{"formula": "a-InGaZnO (In:Ga:Zn = 5:1:3)", "case": "metal with a share of the trapped electrons at an O vacancy holding one H (charge -1; with two electrons trapped on metals)", "xc": "HSE06 on r2SCAN geometries", "remark": "such values missed their lab check; a learned potential made the glass; most sites may ionize in a larger cell; most sites are probably less stable than at charge +1", "⁷¹Ga nuclear quadrupole coupling constant C_Q (mean absolute value, 4 sites with Ga in that position) [MHz]": 16.8, "absolute ⁷¹Ga C_Q (lowest of 4 sites where that metal is Ga) [MHz]": 15.1, "magnitude of the strongest ⁷¹Ga NMR quadrupolar coupling C_Q among 4 such Ga sites [MHz]": 20.6, "1σ variability of the ⁷¹Ga QCC magnitude (C_Q) among 4 Ga sites [MHz]": 2.6}
{"formula": "amorphous-phase Ga2O3", "case": "metal atom (of those within 4 Å) whose 1s level changes most at an O vacancy (charge +2)", "xc": "LAK on r2SCAN geometries", "remark": "such values missed their lab check; a learned potential made the glass; some sites aren't minima in HSE06; some sites include a lasting rearrangement of the glass", "⁷¹Ga nuclear quadrupole coupling constant C_Q (mean absolute value, 39 sites with Ga in that position) [MHz]": 24.1, "absolute ⁷¹Ga C_Q (lowest of 39 sites where that metal is Ga) [MHz]": 9.6, "magnitude of the strongest ⁷¹Ga NMR quadrupolar coupling C_Q among 39 such Ga sites [MHz]": 53.4, "1σ variability of the ⁷¹Ga QCC magnitude (C_Q) among 39 Ga sites [MHz]": 10.5, "⁷¹Ga mean absolute C_Q over 24 sites bonded to 4 O [MHz]": 26.6, "⁷¹Ga mean absolute C_Q over 14 sites bonded to 5 O [MHz]": 19.7}
{"formula": "non-crystalline In-Ga oxide of metal composition In:Ga = 3:1", "case": "metal with a share of the trapped electrons at an O vacancy (charge 0)", "xc": "LAK on r2SCAN geometries", "remark": "such values missed their lab check; a learned potential made the glass; some sites may ionize in a larger cell; some sites aren't minima in HSE06", "⁷¹Ga nuclear quadrupole coupling constant C_Q (mean absolute value, 14 sites with Ga in that position) [MHz]": 18.2, "absolute ⁷¹Ga C_Q (lowest of 14 sites where that metal is Ga) [MHz]": 10.4, "magnitude of the strongest ⁷¹Ga NMR quadrupolar coupling C_Q among 14 such Ga sites [MHz]": 29.5, "1σ variability of the ⁷¹Ga QCC magnitude (C_Q) among 14 Ga sites [MHz]": 5.4}
{"formula": "amorphous In-Ga-Zn oxide (In:Ga:Zn = 3:1:2)", "case": "metal with a share of the trapped electrons at an O vacancy holding one H (charge -1; with two electrons trapped on metals)", "xc": "HSE06 on r2SCAN geometries", "remark": "such values missed their lab check; a learned potential made the glass; most sites may ionize in a larger cell; some sites aren't minima in HSE06; most sites are probably less stable than at charge +1", "⁷¹Ga nuclear quadrupole coupling constant C_Q (mean absolute value, 6 sites with Ga in that position) [MHz]": 18.3, "absolute ⁷¹Ga C_Q (lowest of 6 sites where that metal is Ga) [MHz]": 13.2, "magnitude of the strongest ⁷¹Ga NMR quadrupolar coupling C_Q among 6 such Ga sites [MHz]": 23.2, "1σ variability of the ⁷¹Ga QCC magnitude (C_Q) among 6 Ga sites [MHz]": 3.3}
{"formula": "non-crystalline In-Ga oxide of metal composition In:Ga = 1:2", "case": "nearest metal to an H on metal at an O vacancy holding one H (charge -1; with two electrons trapped on metals)", "xc": "DFT (r2SCAN)", "remark": "such values missed their lab check; a learned potential made the glass; some sites may ionize in a larger cell; some sites aren't minima in HSE06; some sites include a lasting rearrangement of the glass; most sites are probably less stable than at charge +1", "⁷¹Ga nuclear quadrupole coupling constant C_Q (mean absolute value, 21 sites with Ga in that position) [MHz]": 25.0, "absolute ⁷¹Ga C_Q (lowest of 21 sites where that metal is Ga) [MHz]": 8.1, "magnitude of the strongest ⁷¹Ga NMR quadrupolar coupling C_Q among 21 such Ga sites [MHz]": 38.8, "1σ variability of the ⁷¹Ga QCC magnitude (C_Q) among 21 Ga sites [MHz]": 8.3, "mean magnitude of the ⁷¹Ga quadrupole coupling constant C_Q over the 12 sites bonded to 3 O and 1 H [MHz]": 24.6, "mean magnitude of the ⁷¹Ga quadrupole coupling constant C_Q over the 9 sites bonded to 4 O and 1 H [MHz]": 25.5}